First-principles data

non-crystalline InGaZnO₄ formed by cooling at 270 kelvin per picosecond, O atom (bonded to 1 In, 1 Ga and 1 Zn; 3.05 Å from the defect) at an O vacancy (charge 0; the missing O was bonded to 2 In and 2 Zn; nearest metals Zn at 1.5 Å, Zn at 1.9 Å, In at 1.9 Å, In at 2.4 Å and Ga at 3.5 Å) by HSE06 on r²SCAN geometries (remark: such values missed their lab check; a learned potential made the glass) -> electric quadrupole coupling constant C_Q of the O-17 nucleus 5.08 MHz